{"formula": "lanthanum rhodium platinum germanide (La₂RhPt₃Ge₄)", "sg": "P4̄m2", "case": "in the La₂RhPt₃Si₄ lattice", "xc": "DFT (r2SCAN)", "mean nearest-neighbour (NN) spacing [Å]": 2.613, "first-shell ⟨d⟩ at the Ge site [Å]": 2.475}
{"formula": "As₄S₃Te₃", "case": "two-dimensional crystal, under an in-plane biaxial strain of +3%", "xc": "DFT (PBEsol)", "CBM effective mass [mₑ]": 0.12}
{"formula": "Ge₂TeSe", "sg": "P4/mmm", "case": "+1% [110] uniaxial strain, lateral dimensions fixed", "xc": "rev-vdW-DF2", "E_strain [meV per atom]": 1.146, "uniaxial stress σ (positive in tension) [GPa]": 1.543}
{"formula": "Co-Pt compound Co₇Pt", "sg": "Fmm2", "xc": "PET-OMat-S (machine-learned potential)", "K0 [GPa]": 166}